Computed values

Compound & Space group & System & Method & Remark & net p-electron spin within the atom's projector augmented-wave sphere [electrons] \\
\hline
rutile TiO$_2$ & - & $\mathrm{Y_{Ti}}$ defect, charge 0, spin 1/2, about C1 symmetry, nucleus: O with 2 Ti at 1.89 to 1.90 Å and 1 Y at 2.18 Å, 2.67 Å from the atom with the most spin & HSE06 & - & 0.021 \\
rutile SnO$_2$ & P4$_2$/mnm & $\mathrm{Au_{Sn}}$ defect, charge -1, spin 1, about D2h symmetry, nucleus: O with 2 Sn at 2.02 Å and 1 Au at 2.16 Å, 2.16 Å from the atom with the most spin, mean of 4 alike & HSE06 & the ground state is unsure & 0.128 \\
bixbyite In$_2$O$_3$ & - & $\mathrm{N_{O}}$–$\mathrm{V_{In}}$ complex, charge 0, spin 1, on the In site with 6 O at a mean 2.19 Å, about C1 symmetry, nucleus: N with 1 O at 1.24 Å and 2 In at 2.50 to 2.54 Å, part of the defect and with the most spin & HSE06 & - & 0.779 \\
monoclinic Ga$_2$O$_3$ & - & $\mathrm{Li_{Ga}}$–$\mathrm{V_{O}}$ complex, charge -1, spin 1/2, on the O site with 3 Ga at a mean 1.91 Å and the Ga site with 6 O at a mean 2.00 Å, about C1 symmetry, nucleus: O with 3 Ga at 1.85 to 1.91 Å, 3.45 Å from the atom with the most spin & HSE06 & this charge is never the stable one & 0.009 \\